Task: estimate the r²SCAN result for Sn at the coincidence-site-lattice interface Ru(0001)/bcc Ta(110) (solute on the most compressed Ru position, 1 solute per 0.76 nm² of interface area, 6:5 surface unit-cell matching, 19.5° relative rotation, Ta strains 0.2% and -1.8%) (remark: not checked against measurements; an idealized interface, with no sites tried inside the Ta).
Answer: segregation energy relative to a substitutional site in bulk Ru (negative = favorable segregation) -0.07 eV

Q: What does r²SCAN give for hcp Ru (11-22)[1-100] symmetric tilt grain boundary containing Ge (solute on the roomiest Ru site, 0.95 nm² of boundary per solute atom) (remark: this method missed its lab check)?
A: The segregation energy relative to a substitutional site in bulk Ru (negative = favorable segregation) is -0.34 eV.

Q: What does PBEsol give for Al segregated to the coincidence interface between Ru(0001) and N-terminated wurtzite AlN(000-1) (one solute per 0.76 nm² of interface, lattice-matched at 4:3 surface cells with a 30° twist, mismatch strain of 0.5% and 0.5% taken up by AlN) (remark: not checked against measurements; an idealized interface, with no sites tried inside the AlN)?
A: The lowest segregation energy, referenced to a substitutional site in bulk Ru (negative values favour segregation) is -0.71 eV.